Computed values

According to hybrid DFT (HSE06), P at the S position in Cd3STe2 [Imm2] (site fraction 1/5) has a substitution energy of 2.43 eV.
At the DFT (r2SCAN) level, C substituting for N (6-fold site) in SrN [C2/m] (1 in 16) shows a substitution energy of 3.66 eV.
At the r2SCAN-L level, Gd at the La position in CoLaC [P42/mmc] (site fraction 1/8) (remark: doubtful: it includes the strain energy of another functional's geometry) shows a substitution energy of -0.70 eV.
At the MACE-MPA-0 (machine-learned potential) level, As at the S position (site 1 of 6) in MoWNbS6 [P3m1] (site fraction 1/24) (remark: doubtful: it includes the strain energy of another functional's geometry) shows a substitution energy of 1.53 eV.
At the DFT-PBEsol level, In at the Nb position in a sheet of NbTe2 (site fraction 1/12) shows a substitution energy of 1.91 eV.
According to AM05, Zn at the Ag position (site 1 of 2) in SnAg3 [I4/mmm] (site fraction 1/24) (remark: doubtful: it includes the strain energy of another functional's geometry) has a substitution energy of 0.28 eV.
At the rev-vdW-DF2 level, Ir substituting for Sb (5-fold site) in Sb2AsS2 [C2/m] (1 in 12) (remark: doubtful: it includes the strain energy of another functional's geometry) shows a substitution energy of 0.89 eV.
According to DFT-PBEsol, Si at the Al position in Al3CuNb2 [R-3m] (site fraction 1/12) (remark: doubtful) has a substitution energy of -0.19 eV.
At the r2SCAN+SOC level, F substituting for N in ZrWN [P4/nmm] (1 in 8) shows a substitution energy of 0.55 eV.
According to DFT-PBEsol, Ga substituting for Si in Pu3Si2 [P4/mbm] (1 in 12) has a substitution energy of 0.65 eV.
According to DFT-PBEsol, Zn substituting for In (site 2 of 4) in ScIn4Ga3N8 [Cm] (1 in 8) has a substitution energy of 1.11 eV.
According to DFT-PBEsol, Al at the Si position (5-fold site) in Cu4La2MgSi3 [C222] (site fraction 1/9) has a substitution energy of 0.81 eV.
At the DFT-PBEsol level, Na at the Zr position (site 1 of 2) in TaZr4Hf3N8 [R-3m] (site fraction 1/8) shows a substitution energy of 1.80 eV.
At the hybrid DFT (HSE06) level, Gd substituting for La in BaLaO [P4/nmm] (1 in 8) (remark: doubtful: the cell isn't fully relaxed) shows a substitution energy of -0.14 eV.
According to r2SCAN+rVV10, Zr substituting for V in corundum-type V2O3 [R-3c] (1 in 16) has a substitution energy of -2.06 eV.
At the GAM level, Pb substituting for In (site 2 of 3) in In3Al5P6As2 [Pm] (1 in 6) shows a substitution energy of 1.64 eV.
According to PET-OMat-S (machine-learned potential), Cr at the Mn position in Cu2Sb-type AlMnGe (site fraction 1/8) has a substitution energy of 0.34 eV.
At the r2SCAN+D3(BJ)-ATM level, Hf at the Sc position in MoSc3O6 [R-3] (site fraction 1/12) (remark: doubtful: it includes the strain energy of another functional's geometry) shows a substitution energy of 1.52 eV.
At the DFT-PBEsol level, Se substituting for O in spinel GeCu2O4 [I41/amd] (1 in 16) (remark: doubtful: it relaxed to a cell whose proportions differ from the given one's by over 8%) shows a substitution energy of 2.71 eV.
According to SOGGA11, Ag at the Mg position (9-fold site) in Ga2AuMg2 [C2/m] (site fraction 1/12) (remark: doubtful: it includes the strain energy of another functional's geometry) has a substitution energy of 0.93 eV.
At the N12 level, P at the S position (site 3 of 3) in Pb6S5Se [Pmmm] (site fraction 1/10) (remark: doubtful: it includes the strain energy of another functional's geometry) shows a substitution energy of 1.83 eV.
At the DFT (r2SCAN) level, Sb substituting for Ga (site 1 of 2) in InGaAlP3 [Pm] (1 in 4) (remark: doubtful) shows a substitution energy of 2.82 eV.
At the DFT-PBEsol level, S at the O position (3-fold site) in β-AlAgO2 (site fraction 1/16) (remark: doubtful: two programs disagree under PBEsol) shows a substitution energy of 2.53 eV.
According to DFT-PBEsol, Se at the As position (site 1 of 3) in B6PAs3Sb2 [P3m1] (site fraction 1/12) has a substitution energy of 1.44 eV.